First-principles data

We ran r2SCAN on H<sub>i</sub> in cobalt silicide (CoSi<sub>2</sub>) (Fm-3m) (most stable position, H coordination: 1 Co) and found that its Bader charge of H is -0.30 e and its Bader volume of H is 3.7 Å³.
We ran r2SCAN on one additional H atom incorporated in an amorphous Cu<sub>60</sub>Zr<sub>40</sub> matrix (single supercell, lowest-energy position, d(Zr) = 2.03, 2.05, 2.10, 2.10 Å) (remark: a learned potential made the glass) and found that its Bader charge of H is -0.73 e, its rough partial volume of H is 1.9 Å³, its change in the cell's magnetic moment on adding H is -0.31 μB and its largest displacement of a host atom (one of Zr) is 0.08 Å.
We ran r2SCAN on one H substituting for O in amorphous InGaZnO<sub>4</sub> (charge state 0, H bonded to two Zn atoms (1.66 and 1.81 Å), closest O 2.27 Å away from H) (remark: a learned potential made the glass) and found that its Bader charge of H is -0.45 e.